* monoclinic Ti2CrFe2Ga intermetallic in C2/m: r²SCAN density 6.68 g/cm³, cohesive energy 4.33 eV/atom, states at Fermi level 0.545 per eV per atom